Computed values

* NbMo₂C₂N (space group Amm2): r2SCAN volume 10.5 Å3/atom
* ZnGa₂Se₄ (space group P4̄2m): PBEsol volume 23.4 Å3/atom
* Ga4NP2Bi (space group Pmm2): HSE06 volume 20.2 Å3/atom
* Sc4SiSeS2 (space group P2/m): r2SCAN volume 19.1 Å3/atom